With r2SCAN, we obtain for VZn7 (Fm-3m) a mean density of states in a window of roughly ±0.4 eV centred on E_F of 0.319 states/eV per atom.

With WC, we obtain for palladium(II) fluoride (PdF2) (No. 205) a mean density of states in a window of roughly ±0.4 eV centred on E_F of 0.722 states/eV per atom.

With PBEsol, we obtain for PbGe5 (P21/m) a mean density of states in a window of roughly ±0.4 eV centred on E_F of 0.110 states/eV per atom.

Calculations on CuAgPdS4 (No. 74) (pressure: 1.5 GPa) with r2SCAN (remark: doubtful: the average over energy may be far from the value at the Fermi level itself, and can even change the other way) yield a mean density of states in a window of roughly ±0.4 eV centred on E_F of 0.431 states/eV per atom.

Calculations on ordered TiV2Mo0.5W0.5Ge2 (No. 8) with r2SCAN+SOC yield a mean density of states in a window of roughly ±0.4 eV centred on E_F of 0.637 states/eV per atom.

With PBEsol, we obtain for NiCr (No. 123) (lattice fixed to that of CrPt) a mean density of states in a window of roughly ±0.4 eV centred on E_F of 1.501 states/eV per atom, a highest spin magnetic moment among all atomic sites of 2.334 μB, a spin-orbit-induced magnetic anisotropy energy (positive for an easy axis) of 0.059 meV per atom, a K_MCA (> 0 for an easy axis) of 0.707 MJ/m³ and an orbital contribution to the magnetic moment of the most magnetic element of -0.011 μB.

With WC, we obtain for W3TaSe8 (No. 44) a mean density of states in a window of roughly ±0.4 eV centred on E_F of 0.280 states/eV per atom.

Calculations on Ni9MoAs2 (No. 123) (+3.6% equibiaxial strain in (110)) with r2SCAN yield a mean density of states in a window of roughly ±0.4 eV centred on E_F of 1.007 states/eV per atom, a ΔE vs. the undeformed cell of 27.02 meV per atom and a half-trace of the in-plane stress tensor (compression negative) of 10.54 GPa.

With PBEsol, we obtain for ordered Ta0.5Nb0.5Fe2 (No. 164) (remark: doubtful) a mean density of states in a window of roughly ±0.4 eV centred on E_F of 1.289 states/eV per atom, a spin polarisation in the vicinity of the Fermi level of 0.34 % and a highest spin magnetic moment among all atomic sites of 0.888 μB.

Calculations on MoNb2TaS8 (No. 25) (pressure: 1.5 GPa) with GFN1-xTB (tight binding) (remark: doubtful: this method may have relaxed the cell to another structure than the given one) yield a mean density of states in a window of roughly ±0.4 eV centred on E_F of 0.682 states/eV per atom.

Calculations on InSb (Cmcm) (+2% biaxial strain in the (100) plane) with r2SCAN yield a mean density of states in a window of roughly ±0.4 eV centred on E_F of 0.385 states/eV per atom and a half-trace of the in-plane stress tensor (compression negative) of 1.596 GPa.

With LDA, we obtain for CoU2S5 (No. 15) (+4.5% equibiaxial strain in (001)) a mean density of states in a window of roughly ±0.4 eV centred on E_F of 1.622 states/eV per atom, a spin polarisation in the vicinity of the Fermi level of 58.57 % and a highest spin magnetic moment among all atomic sites of 1.657 μB.